Simulation summary

N vacancy in a stack of monoclinic HfO2(010) between TiN(001) electrodes with 3.7 more O per nm², 4.2 Å deep in the electrode from interface 1, site with 6 Ti nearest neighbours, areal density 9.4×10¹³ cm⁻²; hybrid DFT (HSE06) (remark: one site in one model; includes a wider rearrangement of the stack; not checked against measurements); formation energy at the electrode's Fermi level (against N2 molecules): 2.45 eV
interstitial H in a stack of monoclinic HfO2(010) between Mo(110) electrodes, 10.2 Å from the electrode's outer plane at interface 1, in the monoclinic HfO2, 9.4×10¹³ per cm²; LAK (remark: one site in one model; only one void was searched; not checked against measurements); formation energy at the electrode's Fermi level (against H2 molecules): 1.34 eV
V_N defect in the TiN(001)–a-ZrO2–TiN(001) sandwich, 4.2 Å deep in the electrode from interface 1, site with 6 Ti nearest neighbours, areal density 8.6×10¹³ cm⁻²; LAK (remark: one site in one model; not checked against measurements); formation energy at the electrode's Fermi level (against N2 molecules): 2.69 eV
La_Hf defect in an MIM stack of orthorhombic Hf0.5Zr0.5O2 between W(001) electrodes, 2.4 Å from the outermost electrode plane at interface 1, site bonded to 6 O, 7.5×10¹³ cm⁻²; LAK (remark: one site in one model; includes another atom's leaving its site; not checked against measurements); formation energy at the electrode's Fermi level (against double hcp La and hcp Hf): -0.40 eV